Calculated properties

formula & system & theory & remark & core-level O 1s binding energy (from the vacuum level of the adsorbate-free surface, calibrated to one measured line) [eV] & core-level O 1s binding-energy shift (relative to the substrate's own line) [eV] \\
\hline
α-cristobalite SiO2(101) with 4.9 single silanols per nm² & surface O atom (bonded to Si, and to W of the adsorbate; 0.1 Å above the adsorbate-free surface's top heavy atom) beside the adsorbed product of the step O-WF5* + NH3 → O-WF4(NH2)* + HF (earlier: WF6 binds at O-H and loses F as HF), coverage 0.61 per nm² & PBEsol ΔSCF on r2SCAN+rVV10 geometries & its lab check passed, but had no case like this; the product may have lower forms & 538.43 & 0.49 \\